{"compound": "LiScTe2", "space_group": "P-3m1, #164", "method": "HSE06", "calculated E_gap [eV]": 1.2}
{"compound": "Co2Si", "space_group": "P-62m, #189", "method": "PBEsol", "electronic density of states near the Fermi level (within about 0.2 eV) [states/eV per atom]": 0.897, "spin polarization around the Fermi energy [%]": -47.72, "largest on-site spin moment [Bohr magnetons]": 1.075}